Within transition-state theory on HSE06-D3(BJ)//r2SCAN+rVV10 with a CCSD(T) cluster correction, the reaction O-H* + BH3 → O-BH2* + H2 (first ligand exchange) on α-cristobalite SiO2(101) with 4.9 single silanols per nm² (1.63 nm² cell) (remark: r2SCAN+rVV10 missed its lab check on barriers) is found to have a log10 of the barrier-crossing rate in s⁻¹ per vacant site from the gas phase at 100 °C and 1 Torr of -2.7, a log10 of the barrier-crossing rate in s⁻¹ per vacant site from the gas phase at 200 °C and 1 Torr of -2.0, a log10 of the barrier-crossing rate in s⁻¹ per vacant site from the gas phase at 300 °C and 1 Torr of -1.5, a log10 of the barrier-crossing rate in s⁻¹ per vacant site from the gas phase at 400 °C and 1 Torr of -1.1, a decadic logarithm of the unimolecular rate constant (s⁻¹) for reaction of the adsorbed complex at 100 °C of -1.4 and a decadic logarithm of the unimolecular rate constant (s⁻¹) for reaction of the adsorbed complex at 200 °C of 1.4.